Computed values

Pt segregated at the Σ5 (210)[001] symmetric tilt grain boundary in fcc Rh, substituting on the most compressed Rh site, one solute atom per 0.81 nm² / r²SCAN (remark: this method missed its lab check) / segregation energy from a substitutional site in bulk Rh (negative if bound) 0.00 eV